| crystal | case | theory | q_Hirshfeld(Ag) [e] | q_Hirshfeld(Cl) [e] | Ag Hirshfeld spin population | Cl Hirshfeld spin population |
|---|---|---|---|---|---|---|
| gaseous AgCl⁺ | doublet, cation of: silver monochloride | ωB97X-D3(BJ) | 0.75 | 0.25 | 0.04 | 0.96 |